{"compound": "aluminum-doped Hf0.5Zr0.5O2 in the polar Pca2_1 phase, Al on 6.25% of cation sites with compensating V_O on 1.56% of O sites", "system": "(001) film at +2% biaxial strain, one quasi-random Hf15Zr15Al2O63 cell, uniform polarization reversal with oxygen crossing the cation planes, through Pbcm", "method": "PBEsol", "remark": "the same calculation in r2SCAN+rVV10 missed its lab check; real films switch at far lower fields", "intrinsic coercive field from the path's steepest slope (forward) [MV/cm]": 18.2, "intrinsic coercive field from the path's steepest slope (backward) [MV/cm]": 15.7}
{"compound": "yttrium-doped ZrO2 in the polar Pca2_1 phase, Y on 6.25% of cation sites with compensating V_O on 1.56% of O sites", "system": "(001) film at -2% biaxial strain, one quasi-random Zr30Y2O63 cell, uniform polarization reversal with the polar and spacer layers swapping roles", "method": "r²SCAN", "remark": "the same calculation in r2SCAN+rVV10 missed its lab check; real films switch at far lower fields", "intrinsic coercive field from the path's steepest slope (forward) [MV/cm]": 7.5, "intrinsic coercive field from the path's steepest slope (backward) [MV/cm]": 5.1}
{"compound": "Sc-doped, O-deficient Pca2_1 Hf0.5Zr0.5O2 with Sc on 6.25% of cation sites and O vacancies on 1.56% (charge-compensating) plus 1.56% (uncompensated) of the O sites", "system": "stress-free, one quasi-random Hf15Zr15Sc2O62 cell, uniform polarization reversal with oxygen crossing the cation planes, through Pbcm", "method": "LDA", "remark": "the same calculation in r2SCAN+rVV10 missed its lab check; real films switch at far lower fields", "intrinsic coercive field from the path's steepest slope (forward) [MV/cm]": 17.1, "intrinsic coercive field from the path's steepest slope (backward) [MV/cm]": 16.8}
{"compound": "polar orthorhombic (Pca21) HfO2 with Y on 3.12% of the cation sites and Nb on 3.12% of the cation sites", "system": "stress-free, one quasi-random Hf30YNbO64 cell, uniform polarization reversal with the polar and spacer layers swapping roles", "method": "r2SCAN+rVV10", "remark": "this method missed its lab check; another path to the same state is lower; real films switch at far lower fields", "intrinsic coercive field from the path's steepest slope (forward) [MV/cm]": 15.9, "intrinsic coercive field from the path's steepest slope (backward) [MV/cm]": 16.3}